First-principles data

Compound & Space group & System & Method & Remark & Li–C stretching force constant for the 2 nearest C atoms among the neighbors of Li and of its initial site [eV/Å²] & Radial force constant for the 3rd shortest Li–C contact (counting C atoms neighbouring Li or its unrelaxed site) [eV/Å²] & k$_{stretch}$(Li–Si) for the Si closest to Li among those adjacent to it or to its initial site [eV/Å²] & Longitudinal force constant between Li and each of the 2nd to 3rd nearest Si atoms neighboring it or its starting site [eV/Å²] & Li–Si stretching force constant for the 4th to 5th nearest Si among the neighbors of Li and of its initial site [eV/Å²] & Longitudinal spring constant between lithium and its 6th nearest silicon atom among the neighbors of its relaxed and initial positions [eV/Å²] \\
\hline
3C-SiC & F-43m & Li on C's site, charge +1, 2 unpaired electrons, Li relaxed off the site, like an interstitial beside a vacancy & hybrid DFT (HSE06) & from a small supercell, whose images affect the defect strongly; rough, as a distortion around the defect is nearly unstable & 3.9 & 3.5 & 5.5 & 5.0 & 3.5 & 3.4 \\